Simulation summary

Crystal; Space group; Case; Theory; Theoretical band gap [eV]
LaIrGe2; -; (001) film, about 9 Å thick, with Pt for the outermost Ir; r2SCAN; 0.00
MoTaN (11-20) surface; R3m; d_slab = 7.4 Å; r2SCAN; 0.00
CrMo (111) surface; Fd-3m; d_slab = 13.8 Å; mTASK; 0.00
Zr6PdSe2; -; (10-10) film, about 13 Å thick (on the ordered crystal's own axes), with Hf for the outermost Zr; HSE06; 0.00
Al3In2PdY3 (10-10) surface; P-62m; d_slab = 12.3 Å; LDA; 0.00
AuNiBaP (101) surface; P4/nmm; d_slab = 7.3 Å; PBEsol+DMFT; 0.00
Co3FeSc4 (100) surface; I4/mmm; d_slab = 6.5 Å; HSE06; 0.00
In2BaTe4; I422; -; r2SCAN; 1.26